Computed values

| Formula | Symmetry | Theory | Result |
|---|---|---|---|
| Ca4AuGa | C2/c | DFT (r2SCAN) | plasma frequency 2.51 eV; rms Fermi velocity 3.21 ×10⁵ m/s; resistivity times mean free path 27.7 ×10⁻¹⁶ Ω m²; lowest plasma frequency 2.21 eV; highest plasma frequency 2.81 eV; resistivity times mean free path along best axis 23.3 ×10⁻¹⁶ Ω m² |
| silver(I) selenate | I-42m | r2SCAN + spin-orbit coupling | valence spin splitting 0.00 meV; conduction spin splitting 0.00 meV |
| L12 TiIr3 | - | DFT (r2SCAN) | field gradient Vzz (Ti) 0.00 ×10²¹ V/m² |
| TaMn2 | Fd-3m | DFT (r2SCAN) | sizes of spin moments (with spin-orbit coupling, Mn) 2.26 μB |
| C17H14O7 | P-1 | r2SCAN+rVV10 | volume 9.2 Å³ per atom |
| PuSn2 | I4_1/amd | DFT (r2SCAN) | bulk modulus 60 GPa |
| C10H11NO4 | P-1 | r2SCAN+rVV10 shifted to the HSE06 gap | refractive index at long wavelengths 1.76; electronic permittivity 3.10; refractive index at 589 nm 1.82; birefringence at long wavelengths 0.448; birefringence at 589 nm 0.544; Abbe number 15 |
| YMnGa2 | Cmcm | DFT (r2SCAN) | states at the Fermi level per eV per atom of its element (Y 4d) 0.59; states at the Fermi level per eV per atom of its element (Mn 3d) 0.76; states at the Fermi level per eV per atom of its element (Ga 4s) 0.024; states at the Fermi level per eV per atom of its element (Ga 4p) 0.23 |